Task: estimate the LAK on r2SCAN geometries result for an O atom (bonded to 4 In; 3.51 Å from the defect) at an O vacancy holding one H (charge -1; as H on metal; the missing O was bonded to 2 In and 1 Ga; nearest metals In at 2.0 Å, In at 2.0 Å, In at 3.4 Å, In at 3.4 Å and In at 3.5 Å) in amorphous In-Ga-O with In:Ga = 3:1 (remark: such values missed their lab check; a learned potential made the glass; metals trap two of the electrons, and in HSE06 such forms are almost never as stable as charge +1).
Answer: oxygen-17 quadrupolar coupling C_Q 1.12 MHz

Q: What does DFT (r2SCAN) give for an O atom (bonded to 1 In, 1 Ga and 2 Zn at 1.83 to 2.18 Å) in a-InGaZnO4 model prepared by cooling at 270 K/ps (quenched sample no. 2, free of defects) (remark: such values missed their lab check; a learned potential made the glass)?
A: The oxygen-17 quadrupolar coupling C_Q is 2.87 MHz and the quadrupolar asymmetry is 0.80.

Task: estimate the HSE06 on r2SCAN geometries result for an O atom (bonded to 2 Ga; 1.97 Å from the defect) at interstitial H (charge +1; as a hydroxyl; nearest metals Ga at 2.4 Å, Ga at 2.5 Å, Ga at 2.8 Å, Ga at 3.3 Å and Ga at 3.3 Å) in Ga2O3 in the amorphous state (remark: such values missed their lab check; a learned potential made the glass; includes a lasting rearrangement of the glass).
Answer: oxygen-17 quadrupolar coupling C_Q -6.99 MHz

Task: estimate the HSE06 on r2SCAN geometries result for an O atom (bonded to 3 In and 1 Ga; 2.57 Å from the defect) at an O vacancy (charge +2; the missing O was bonded to 2 In and 2 Ga; nearest metals Ga at 2.0 Å, In at 2.4 Å, In at 3.0 Å, Ga at 3.1 Å and In at 3.3 Å) in amorphous In-Ga-O with In:Ga = 1:5 (remark: such values missed their lab check; a learned potential made the glass; includes a lasting rearrangement of the glass; the sign means little, as η is near 1).
Answer: oxygen-17 quadrupolar coupling C_Q -3.59 MHz

Q: What does DFT (r2SCAN) give for an O atom (bonded to 3 In; 2.26 Å from the defect) at interstitial H (charge -1; as a hydroxyl; nearest metals In at 2.4 Å, In at 2.7 Å, In at 2.7 Å, In at 2.7 Å and In at 2.8 Å) in amorphous In-Zn-O with In:Zn = 5:1 (remark: such values missed their lab check; a learned potential made the glass; it may ionize in a larger cell; metals trap two of the electrons, and in HSE06 such forms are almost never as stable as charge +1; the sign means little, as η is near 1)?
A: The oxygen-17 quadrupolar coupling C_Q is -2.74 MHz and the quadrupolar asymmetry is 0.98.

Q: What does DFT (r2SCAN) give for an O atom (bonded to 3 In; 3.56 Å from the defect) at an O vacancy holding one H (charge +1; as H on metal; the missing O was bonded to 2 In and 1 Ga; nearest metals Ga at 2.0 Å, In at 2.4 Å, In at 2.7 Å, In at 3.1 Å and In at 3.3 Å) in a-In–Ga–Zn–O with cation ratio In:Ga:Zn = 10:1:1 (remark: such values missed their lab check; a learned potential made the glass)?
A: The oxygen-17 quadrupolar coupling C_Q is 4.61 MHz and the quadrupolar asymmetry is 0.60.

Q: What does DFT (r2SCAN) give for an O atom (bonded to 1 In and 2 Ga at 1.80 to 2.14 Å) in amorphous In-Ga-O with In:Ga = 1:2 (quenched sample no. 2, free of defects) (remark: such values missed their lab check; a learned potential made the glass)?
A: The oxygen-17 quadrupolar coupling C_Q is 5.11 MHz and the quadrupolar asymmetry is 0.74.

Task: estimate the DFT (r2SCAN) result for an O atom (bonded to 4 In; 2.47 Å from the defect) at interstitial H (charge -1; as H on metal; nearest metals In at 1.8 Å, In at 2.1 Å, Zn at 2.3 Å, In at 3.2 Å and In at 3.3 Å) in a-In–Ga–Zn–O with cation ratio In:Ga:Zn = 5:1:3 (remark: such values missed their lab check; a learned potential made the glass; usually not the lowest form at this charge; includes a lasting rearrangement of the glass).
Answer: oxygen-17 quadrupolar coupling C_Q 3.55 MHz and quadrupolar asymmetry 0.74